First-principles data

amorphous In-Ga-Zn oxide (In:Ga:Zn = 5:1:3), O atom (bonded to 3 In and 1 Zn at 2.00 to 2.32 Å), defect-free, quenched sample 6 | LAK on r2SCAN geometries (remark: such values missed their lab check; a learned potential made the glass) | quadrupole coupling C_Q of ¹⁷O 1.78 MHz
polar orthorhombic (Pca21) ZrO2 with Y on 12.5% of the cation sites and W on 6.25% of the cation sites, mechanically free, single SQS configuration Zr26Y4W2O64, uniform polarization flip, spacer layers turn polar and polar layers turn into spacers | PBEsol (remark: not checked against measurements) | switching barrier 22.2 meV per formula unit | energy of the reversed state relative to the start, with the dopants left in place 3.1 meV per formula unit | spontaneous polarization (half the charge switched along c) 48.8 μC/cm²